First-principles data

Crystal; Space group; System; Theory; Result
K₆AuCl₅; C2/m; -; r2SCAN+rVV10; "effective hole mass 10° away from the [101] direction 9.4 m_e; effective hole mass 10° away from the [10−1] direction 15 m_e; effective mass of holes in the b direction 16 m_e"
EuYAl₆(BO₃)₈; C2; -; r2SCAN shifted to the HSE06 gap; "n(0) 1.71; electronic contribution to the dielectric constant 2.93; optical constant n at 589 nm 1.75; optical anisotropy Δn in the long-wavelength limit 0.100; refractive-index anisotropy at 589 nm 0.129; Abbe coefficient 15"
TiNi₃Al₂; P-3m1; -; DFT-r2SCAN; "Ti 3d PDOS at EF (states/eV/Ti atom) 0.94; Ni 3d PDOS at EF (states/eV/Ni atom) 0.52; Al 3p PDOS at EF (states/eV/Al atom) 0.25"
Ca₃AgIn₃Sn₂; P-62m; 119Sn Mössbauer spectrum; DFT-r2SCAN; "δ(Sn) relative to CaSnO₃ or SnO₂ 2.00 mm/s; quadrupole splitting ΔEQ of Sn 1.75 mm/s; EFG tensor eigenvalue Vzz for Sn -21.2 ×10²¹ V/m²; EFG asymmetry parameter η at the Sn site 0.00"